With PBEsol ΔSCF on r²SCAN+rVV10 geometries, we obtain for a Si atom (in C3H9Si; bonded to 3 C, and to 3 Cu of the surface) of the adsorbed product of the step SiHMe3 → SiMe3* + H* on bare Cu(111) surface (adsorbed at an areal density of 1.14/nm²) (remark: not checked against measurements; the product may have lower forms) a core-level Si 2p3/2 binding-energy shift (relative to Si bonded to H and 3 C in gaseous SiHMe3, after adding the adsorbate-free surface's work function) of -1.48 eV.
Calculations on a Si atom (in C5H16NSi2; bonded to N and 2 C, and to Pt of the surface) of reacted SiMe3(NHSiMe3) (split into C5H16NSi2 (on Pt) and CH3 (on Pt)) on bare Pt(111) (coverage 0.94 per nm²) with r²SCAN ΔSCF on r²SCAN+rVV10 geometries (remark: not checked against measurements; other products may be lower) yield a core-level Si 2p3/2 binding-energy shift (relative to Si bonded to N and 3 C in gaseous SiMe3(NHSiMe3), after adding the adsorbate-free surface's work function) of -0.07 eV, an initial-state part of the Si 2p3/2 shift (relative to Si bonded to N and 3 C in gaseous SiMe3(NHSiMe3), after adding the adsorbate-free surface's work function) of 2.43 eV and a final-state (screening) part of the Si 2p3/2 shift (relative to Si bonded to N and 3 C in gaseous SiMe3(NHSiMe3), after adding the adsorbate-free surface's work function) of -2.50 eV.
With r²SCAN ΔSCF on r²SCAN+rVV10 geometries, we obtain for a Si atom (bonded to 2 C and Cl, and to O of the surface) of intact adsorbed SiMe2Cl2 on hydroxylated (-111) face of monoclinic-phase HfO2 bearing 2.3 terminal and 2.3 bridging OH groups per square nanometer (adsorbed at an areal density of 0.76/nm²) (remark: not checked against measurements; partly dissociated, with a bond stretched by over 18%; at best metastable, as a reacted form is lower) a core-level Si 2p3/2 binding-energy shift (relative to Si bonded to 2 C and 2 Cl in gaseous SiMe2Cl2) of -0.88 eV, an initial-state part of the Si 2p3/2 shift (relative to Si bonded to 2 C and 2 Cl in gaseous SiMe2Cl2) of 0.22 eV and a final-state (screening) part of the Si 2p3/2 shift (relative to Si bonded to 2 C and 2 Cl in gaseous SiMe2Cl2) of -1.10 eV.
With PBEsol ΔSCF on r²SCAN+rVV10 geometries, we obtain for a Si atom (bonded to 2 H and 2 Cl) of intact adsorbed SiH2Cl2 on clean a-Al2O3 slab (adsorbed at an areal density of 0.90/nm²) (remark: not checked against measurements; one small patch, and a learned potential made the glass; at best metastable, as a reacted form is lower) a Si 2p3/2 core-level shift (CLS) referenced to Si with 2 H and 2 Cl neighbors in the free SiH2Cl2 molecule of -0.15 eV.
Calculations on a Si atom (bonded to 3 Cl, and to N of the surface) of intact adsorbed Si2Cl6 on bare cubic TaN(100), distorted (coverage 0.65 per nm²) with RPBE ΔSCF on r²SCAN+rVV10 geometries (remark: not checked against measurements; the thin slab distorts; the surface is metastable, as it has a lower form; partly dissociated, with a bond stretched by over 18%; the slab is probably too thin, so it may be 0.4 eV off) yield a Si 2p3/2 binding energy shift with respect to Si bound to 3 Cl and another Si in gaseous Si2Cl6 (adsorbate-free surface's work function added) of -4.85 eV.
With PBEsol ΔSCF on r²SCAN+rVV10 geometries, we obtain for a Si atom (bonded to 3 H and N) of intact adsorbed SiH3(NEt2) on Ir(111) with one fcc-bound O atom per four top-layer Ir atoms (2×2 periodicity) (adsorbed at an areal density of 0.98/nm²) (remark: not checked against measurements; at best metastable, as a reacted form is lower) a core-level Si 2p3/2 binding-energy shift (relative to Si bonded to 3 H and N in gaseous SiH3(NEt2), after adding the adsorbate-free surface's work function) of -0.14 eV.
With HSE06 ΔSCF on r²SCAN+rVV10 geometries, we obtain for a Si atom (in C3H9O5Si; bonded to 3 O, and to O of the surface) of the adsorbed product of the step O-SiMe(OMe)2* + O3 → O-Si(OMe)2(OOOMe)* (earlier: SiMe(OMe)3 binds at O-H and loses OMe as MeOH) on α-cristobalite SiO2(101) surface with 4.9 single silanol groups per nm² (adsorbed at an areal density of 0.61/nm²) (remark: not checked against measurements; the product may have lower forms) a core-level Si 2p3/2 binding-energy shift (relative to Si bonded to 3 O and C in gaseous SiMe(OMe)3) of 1.32 eV.
Calculations on a Si atom (bonded to H and 3 N) of intact adsorbed SiH(NMe2)3 on bare W(110) surface (adsorbed at an areal density of 0.88/nm²) with RPBE ΔSCF on r²SCAN+rVV10 geometries (remark: not checked against measurements; at best metastable, as a reacted form is lower) yield a core-level Si 2p3/2 binding-energy shift (relative to Si bonded to H and 3 N in gaseous SiH(NMe2)3, after adding the adsorbate-free surface's work function) of 0.14 eV.
With RPBE ΔSCF on r²SCAN+rVV10 geometries, we obtain for a Si atom (bonded to 4 Br, and to O of the surface) of intact adsorbed SiBr4 on Ru(0001) slab with an ordered (2×2) overlayer of O adatoms in threefold hcp positions (¼ monolayer) (adsorbed at an areal density of 0.99/nm²) (remark: not checked against measurements; at best metastable, as a reacted form is lower) a XPS chemical shift of Si 2p3/2 vs. Si bonded to 4 Br in SiBr4(g) (adsorbate-free surface work function added) of -2.33 eV.
Calculations on a Si atom (bonded to 3 Cl and Si; one of 2 alike) of intact adsorbed Si2Cl6 on clean anatase TiO2(101) surface (adsorbed at an areal density of 0.86/nm²) with r²SCAN ΔSCF on r²SCAN+rVV10 geometries (remark: not checked against measurements; at best metastable, as a reacted form is lower) yield a Si 2p3/2 XPS chemical shift referenced to the Si atom bonded to Si and 3 Cl in the free Si2Cl6 molecule of -0.41 eV, a Si 2p3/2 chemical shift in the initial-state approximation, referenced to silicon bonded to 3 Cl and one Si in the free Si2Cl6 molecule of 0.61 eV and a final-state contribution to the Si 2p3/2 core-level shift relative to Si bonded to 3 Cl and Si in gas-phase Si2Cl6 of -1.02 eV.
Calculations on a Si atom (bonded to 2 H and 2 N, and to 4 Mo of the surface) of intact adsorbed SiH2(NHtBu)2 on bare Mo(110) (coverage 0.65 per nm²) with r²SCAN ΔSCF on r²SCAN+rVV10 geometries (remark: not checked against measurements; at best metastable, as a reacted form is lower) yield a core-level Si 2p3/2 binding-energy shift (relative to Si bonded to 2 H and 2 N in gaseous SiH2(NHtBu)2, after adding the adsorbate-free surface's work function) of -0.82 eV, an initial-state part of the Si 2p3/2 shift (relative to Si bonded to 2 H and 2 N in gaseous SiH2(NHtBu)2, after adding the adsorbate-free surface's work function) of 2.08 eV and a final-state (screening) part of the Si 2p3/2 shift (relative to Si bonded to 2 H and 2 N in gaseous SiH2(NHtBu)2, after adding the adsorbate-free surface's work function) of -2.90 eV.
Calculations on a Si atom (in BrSi; bonded to Br, and to 4 Co of the surface) of reacted SiBr4 (split into BrSi (on Co) and 3 × Br (on Co)) on bare Co(0001) surface (adsorbed at an areal density of 1.19/nm²) with PBEsol ΔSCF on r²SCAN+rVV10 geometries (remark: not checked against measurements; other products may be lower) yield a XPS chemical shift of Si 2p3/2 vs. Si bonded to 4 Br in SiBr4(g) (adsorbate-free surface work function added) of -4.61 eV.